First-principles data

Task: estimate the mBEEF result for the (11-20) surface of CsRbY2Se4 (space group P-6m2) (6.3 Å film).
Answer: electron affinity 2.21 eV

Q: What does BLYP give for hexagonal Hf1 Zr2(10-10) (space group P6/mmm) (8.6 Å film) (remark: doubtful: it includes the strain energy of another functional's geometry)?
A: The surface energy is 1.46 J/m².

Q: What does MACE-MPA-0 (machine-learned potential) give for the (100) surface of Sc4Bi2O (space group I4/mmm) (8.6 Å film)?
A: The surface energy is 0.77 J/m².

Task: estimate the DFT (PBEsol) result for orthorhombic Ca1 Ga2 Pt1(0 1 0) (space group Cmcm) (15.1 Å film).
Answer: surface energy 0.92 J/m²

Task: estimate the hybrid DFT (HSE06) result for Sb substituting for Mg in MgZn2S2Se (space group Imm2) (1 in 9).
Answer: computed gap between filled and empty levels 0.994 eV, net spin moment of the cell 1 μB and largest spin moment on one atom 0.285 μB

Q: What does hybrid DFT (HSE06) give for the (10-10) surface of Mg6RhAg2 (space group P-3m1) (8.0 Å film)?
A: The work function is 3.72 eV.

Task: estimate the rMS-RPBEl result for a Nb_Pt center (site 1 of 2) in a sheet of Hf1 Pt2 Se8 Ti1 (1 in 4).
Answer: electron affinity 4.63 eV

Q: What does TM give for Sc substituting for Zn in chalcopyrite ZnSnAs2 (space group I-42d) (1 in 8) (remark: doubtful: it includes the strain energy of another functional's geometry)?
A: The substitution energy is -0.36 eV.

Task: estimate the DFT (PBEsol) result for a Na_Ba center (site 2 of 2) in monoclinic Ba2 O3 Zn1 (space group C2/c) (1 in 8) (remark: doubtful).
Answer: net spin moment of the cell 0.105 μB and largest spin moment on one atom 0.018 μB

Task: estimate the PET-OMat-S (machine-learned potential) result for orthorhombic Co1 Fe3 Ni3 Pt1 (space group Pmm2).
Answer: volume 11.8 Å³ per atom

Q: What does hybrid DFT (HSE06) give for a Mo_In center in delafossite copper indium oxide (space group R-3m) (1 in 7)?
A: The computed widest gap near the Fermi level is 1.338 eV, the computed gap between filled and empty levels is 1.338 eV, the net spin moment of the cell is 3 μB and the largest spin moment on one atom is 2.546 μB.

Task: estimate the vdW-DF2 result for orthorhombic Se1 Te1 U1(1 1 0) (space group Pnma) (7.3 Å film).
Answer: largest spin moment on one atom 2.323 μB

Task: estimate the vdW-DF-cx result for ScIr2In (space group P4/mmm).
Answer: density of states within about 0.4 eV of the Fermi level 0.226 states/eV per atom

Task: estimate the r2SCAN+SOC result for monoclinic Hf2 N6 Sc3 Zr1(0 1 0) (space group C2/m) (9.5 Å film) (remark: doubtful: the k-mesh, or the interpolation on it, may be too coarse).
Answer: work function 2.81 eV

Q: What does DFT (r2SCAN) give for VSiSb (space group P4/nmm)?
A: The lattice constant a is 3.542 Å and the lattice constant c is 7.804 Å.

Q: What does EAM (force field) give for tetragonal Ag1 Pt8(1 0 0) (space group I4/mmm) (10.1 Å film)?
A: The surface energy is 2.15 J/m².

Q: What does vdW-DF-C09 give for K substituting for Sr in SrLu2O4 (space group Fddd) (1 in 4)?
A: The net spin moment of the cell is 1 μB and the largest spin moment on one atom is 0.129 μB.

Q: What does vdW-DF-C09 give for cubic Au1 Bi1 Sn1(1 1 0) (space group F-43m) (4.8 Å film)?
A: The surface energy is 0.66 J/m².

Task: estimate the DFT (r2SCAN) result for orthorhombic Ni5 P2 Sr1(0 1 0) (space group Immm) (12.9 Å film).
Answer: work function 3.52 eV

Task: estimate the DFT-LDA result for a Zr_Pd× center (site 2 of 2) in tetragonal Pd3 Zr1 (space group I4/mmm) (32-atom cell, Zr-rich) (remark: doubtful: it includes the strain energy of another functional's geometry).
Answer: formation energy -0.66 eV

Task: estimate the r2SCAN+SOC result for an Y_i× center in monoclinic As6 La5 Y1 (space group C2/m) (36-atom cell).
Answer: density of states within about 0.4 eV of the Fermi level 0.238 states/eV per atom

Task: estimate the DFT (r2SCAN) result for Sc substituting for Ti in TiNb4WC4 (space group P-1) (1 in 4).
Answer: density of states within about 0.4 eV of the Fermi level 0.367 states/eV per atom

Task: estimate the HSE03 result for tetragonal Mn1 Nb2 Pd1(1 1 0) (space group P4/mmm) (8.1 Å film).
Answer: work function 4.15 eV

Q: What does SCAN+rVV10 give for Sn substituting for Ir in Mo3Ir (space group Pm-3n) (1 in 8)?
A: The density of states within about 0.4 eV of the Fermi level is 0.938 states/eV per atom.

Task: estimate the r2SCAN+SOC result for a W_Mo center (site 2 of 2) in orthorhombic Ir5 Mo2 Pt1 (space group Amm2) (1 in 8).
Answer: density of states within about 0.4 eV of the Fermi level 0.717 states/eV per atom

Q: What does hybrid DFT (HSE06) give for monoclinic Ag3 Au8 (space group C2/m) (remark: doubtful: it includes the strain energy of another functional's geometry)?
A: The formation energy is -0.04 eV per atom.

Q: What does r2SCAN+SOC give for a Ga_Al center in cubic Al1 Nb1 Ru2 (space group Fm-3m) (1 in 8)?
A: The density of states within about 0.4 eV of the Fermi level is 0.070 states/eV per atom.

Q: What does optB88-vdW give for a neutral Sn vacancy in BaAu2AlSn (space group P4/nmm) (30-atom cell, from the pure elements) (remark: doubtful: it includes the strain energy of another functional's geometry)?
A: The formation energy is 0.48 eV.

Q: What does TM give for a V_Sn× center (next to 3 S and 3 Se) in triclinic S4 Se2 Sn2 Ta1 (space group P1) (36-atom cell, from the pure elements) (remark: doubtful: it includes the strain energy of another functional's geometry)?
A: The formation energy is 2.69 eV.

Task: estimate the DFT (r2SCAN) result for tetragonal Ir4 Mg1 Sc5 (space group P4/mmm).
Answer: volume 18.4 Å³ per atom

Task: estimate the TM result for tetragonal Al1 Ga1 Pt2 Sr1(1 0 0) (space group I-4m2) (4.2 Å film).
Answer: work function 3.41 eV

Task: estimate the hybrid DFT (HSE06) result for a P_Te center in rhombohedral Ca1 Ge1 Te2 (space group R-3m) (1 in 14).
Answer: computed widest gap near the Fermi level 2.021 eV and computed gap between filled and empty levels 0.000 eV